| compound | system | method | remark | average E_ads at 13.8 adsorbates/nm², negative for exothermic adsorption [eV] |
|---|---|---|---|---|
| CH₃-covered Rh(100) | 1.16 nm² cell | optB88-vdW//rev-vdW-DF2 | the surface itself rearranges; at best metastable in rev-vdW-DF2; a forced packing, past saturation | -1.02 |